Crystal; Case; Functional; Remark; Alloy formation energy referenced to the corresponding SnPtSe4 and SnPtS4 sheets [meV atom⁻¹]
PtS3SeSn; 2D form; r²SCAN; -; -2.428
PtSSe3Sn; 2D form; WC; doubtful: it includes the strain energy of another functional's geometry; 2.338